Computed values

formula & space group & system & method & result \\
\hline
Sr2CdAsSb & Cmc21 & +1.5% biaxial strain in the (010) plane & PET-OMat-S (machine-learned potential) & V/N 32.7 Å³ per atom \\
MoTeS$_4$ & P2/m, monoclinic & biaxially strained by +3% in the (100) plane & r2SCAN+rVV10 & lattice constant a 6.062 angstrom; unit cell dimension b 3.766 angstrom; c lattice constant 6.612 angstrom; mass density 4.142 g/cm^3; mean nearest-neighbor separation 2.511 angstrom; minimum first-shell distance around Te 2.626 angstrom \\
Sr2ScBiO6 & R-3 & - & HSE06 hybrid DFT & calculated smallest direct gap 3.967 eV \\
SrNiBr$_6$ & R$\bar{3}$m, rhombohedral & - & GGA-PBEsol & E$_{form}$ -1.05 eV/atom \\